Computed values

1. CN_ad → C_ad + N_ad on the (0001) surface of Ru: optB88-vdW//rev-vdW-DF2 (remark: the same calculation in rev-vdW-DF2 missed its lab check; the barrier may be too low, as DFT didn't follow the whole path) energy barrier for the surface reaction from the adsorbed initial state 1.42 eV